When the splitting of surface-bound Al(CH$_{3}$)$_{2}$Cl into adsorbed Al(CH$_{3}$)$_{2}$ and one chlorine adatom on the aluminum-terminated (110) face of Al$_{3}$Ta precovered with 15.1 fluorine atoms per square nanometer (in-plane cell area 1.4 nm²) is calculated with rev-vdW-DF2 (remark: this method missed its lab check on clean surfaces' barriers; the surface itself rearranges; the layer rearranges into a lower form than its reference; the layer has a lower arrangement that the search missed; counts from the reactant's rearranged layer; the search may have missed a lower arrangement of the layer; may include a further rebuilding of the surface), the activation energy from the adsorbed reactant is 0.05 eV. We ran r2SCAN+rVV10//rev-vdW-DF2 on the reaction MoOBr3* → MoOBr2* + Br* on Si-terminated Mo5Si3(110) (remark: the same calculation in rev-vdW-DF2 missed its lab check; the barrier may be too low, as DFT didn't follow the whole path) and found that its activation energy from the adsorbed reactant is 0.25 eV. We ran r2SCAN+rVV10//rev-vdW-DF2 on CH$_{2}$C* → CHC* + H*, Al/Cu-terminated θ-CuAl$_{2}$(101) (remark: the same calculation in rev-vdW-DF2 missed its lab check; the surface itself rearranges) and found that its activation energy from the adsorbed reactant is 1.19 eV. We ran r2SCAN+rVV10//rev-vdW-DF2 on the reaction Sc(N(CH3)2)3* → Sc(N(CH3)2)2* + N(CH3)2* on Al/Sc-terminated Al3Sc(111) precovered with 10.3 H per nm² (in-plane cell area 2.03 nm²) (remark: the same calculation in rev-vdW-DF2 missed its lab check on clean surfaces' barriers; the surface itself rearranges) and found that its activation energy from the adsorbed reactant is 0.99 eV. We ran rev-vdW-DF2 on the reaction SiH* → H* + Si* on Si-terminated Mo3Si(110) precovered with 14.8 Si per nm² (in-plane cell area 1.35 nm²) (remark: this method missed its lab check on clean surfaces' barriers; an adsorbed state may be short-lived; the layer has a lower arrangement that the search missed) and found that its activation energy from the adsorbed reactant is 0.71 eV. We ran r2SCAN+rVV10//rev-vdW-DF2 on the HfSi(210) surface reaction SiClI* → SiI* + Cl* (Si-terminated slab, cell edges b < c < a) (remark: the same calculation in rev-vdW-DF2 missed its lab check) and found that its activation energy from the adsorbed reactant is 0.16 eV. We ran optB88-vdW//rev-vdW-DF2 on the reaction Ru(tmm)(CO)3* → Ru(tmm)(CO)2* + CO* on Al-terminated RuAl(100) precovered with 1.9 tmm per nm² (1.61 nm² cell, tmm: trimethylenemethane) (remark: the same calculation in rev-vdW-DF2 missed its lab check on clean surfaces' barriers) and found that its activation energy from the adsorbed reactant is 0.31 eV and its E$_{a}$,app (from the gas-phase reactant) is -1.38 eV. When the reaction Co(cyclo[C(CHCH3)CHCHCHCH])(EtCp)* → Co(EtCp)* + cyclo[C(CHCH3)CHCHCHCH]* on Co(0001) is calculated with optB88-vdW//rev-vdW-DF2 (remark: the same calculation in rev-vdW-DF2 missed its lab check; an adsorbate's ring lies on the surface, and has nearly left its metal), the activation energy from the adsorbed reactant is 0.97 eV. We ran rev-vdW-DF2 on the reaction CH3CH(CH3)NH* → CH3CH(CH3)N* + H* on Co/Si-terminated CoSi2(110) (remark: this method missed its lab check) and found that its activation energy from the adsorbed reactant is 1.10 eV. We ran r2SCAN+rVV10//rev-vdW-DF2 on the surface reaction MoOBr$_{2}$_ads → MoOBr_ads + Br_ads on tetragonal MoSi$_{2}$(110) terminated by both Mo and Si atoms (remark: the same calculation in rev-vdW-DF2 missed its lab check) and found that its activation energy from the adsorbed reactant is 0.80 eV. When the decomposition step of surface-bound cyclic CH$_{2}$CHCHCH$_{2}$CHCHCHCH to cyclic CH$_{2}$CHCHCHCHCHCHCH plus adsorbed H on Rh(100) is calculated with rev-vdW-DF2 (remark: this method missed its lab check), the activation energy from the adsorbed reactant is 0.59 eV and the E$_{a}$,app (from the gas-phase reactant) is -3.15 eV. We ran r2SCAN+rVV10//rev-vdW-DF2 on the reaction Ru(cymene)(chd)* → Ru(cymene)* + chd* on Ru(0001) precovered with 10.1 H per nm² (1.59 nm² cell, chd: 1,3-cyclohexadiene, cymene: p-cymene) (remark: the same calculation in rev-vdW-DF2 missed its lab check on clean surfaces' barriers; the layer rearranges into a higher form than its reference, and a lower one may exist; the search may have missed a lower arrangement of the layer; the path may rise further; only an estimate, as no saddle converged) and found that its activation energy from the adsorbed reactant is 1.37 eV. We ran RPBE//rev-vdW-DF2 on the reaction Ni(dmap)2* → Ni(dmap)* + dmap* on Ni/Si-terminated NiSi(111) precovered with 13.0 Si per nm² (1.54 nm² cell, dmap: 1-dimethylamino-2-propoxide) (remark: the search may have missed a lower arrangement of the layer) and found that its activation energy from the adsorbed reactant is 0.35 eV and its E$_{a}$,app (from the gas-phase reactant) is 0.10 eV. We ran r2SCAN+rVV10//rev-vdW-DF2 on the reaction Si2Cl6* → 2 SiCl3* on Si-terminated C54-TiSi2(111) precovered with 8.8 Si per nm² (1.36 nm² cell) (remark: the same calculation in rev-vdW-DF2 missed its lab check on clean surfaces' barriers; DFT didn't follow the whole path) and found that its activation energy from the adsorbed reactant is 1.26 eV, its reverse activation energy relative to the separately adsorbed products is 2.45 eV and its E$_{a}$,app (from the gas-phase reactant) is 0.72 eV. When the reaction cyclo[C(CH3)(SiCl)CHCHCHCH]* → (MeCp)* + SiCl* on Si-terminated ZrSi2(021) (axes c < a < b) is calculated with RPBE//rev-vdW-DF2, the activation energy from the adsorbed reactant is 0.20 eV. When the transfer of one chlorine atom from AlCl3* to the surface, leaving AlCl2*, on NiAl(110) (Al/Ni-terminated, 8.5 preadsorbed CO/nm²) (periodic surface cell of 0.94 square nanometres) is calculated with optB88-vdW//rev-vdW-DF2 (remark: the same calculation in rev-vdW-DF2 missed its lab check on clean surfaces' barriers; the barrier may be too high, as the path starts above the reactants' lowest state; the saddle has no imaginary mode on a rigid slab), the activation energy from the adsorbed reactant is 0.44 eV.